Task: estimate the r2SCAN result for CsHf4Zr6As8Te4 (P2/m).
Answer: b-axis plasma energy ħω_p 3.70 eV